Calculated properties

r2SCAN, against HSE06's band edges run on orthorhombic AlBaLiTe₃ in Cmcm, #63, H at an interstitial site finished: donor depth below Ec = 0.77 eV, acceptor level above the VBM = 0.90 eV, deepest defect level measured from the nearest band edge = 0.77 eV
r2SCAN run on orthorhombic Sn₂Sr₅P₆ in Pbam, #55, (110) facet finished: surface formation energy = 0.66 J/m²
r2SCAN+rVV10 run on tetragonal TaCsO₃ in P4mm, #99 finished: density = 6.79 g/cm3, E_coh = 6.38 eV atom⁻¹
r2SCAN+rVV10 run on monoclinic Bi₂K₆O in C2/m, #12, (001) facet finished: surface formation energy = 0.40 J/m²
r2SCAN run on monoclinic Mo₂AgO₆ in Pm, #6 finished: density = 5.29 g/cm3, energy above the lowest-energy combination of other phases = 82 meV atom⁻¹, E_coh = 5.22 eV atom⁻¹, N(EF) = 0.15 per eV per atom
r2SCAN run on cubic BiNaS₂ in Fd3̄m, #227, neutral Bi vacancy finished: net magnetic moment of the vacancy supercell relative to the pristine supercell = 1 μB
r2SCAN+rVV10 run on tetragonal Cu₂Zr₄KSi₄P₂Se₂F in I4/mmm, #139 finished: E_f = -1.20 eV atom⁻¹
r2SCAN run on orthorhombic Co₅Ta in Pmmn, #59, (010) facet finished: surface formation energy = 2.64 J/m²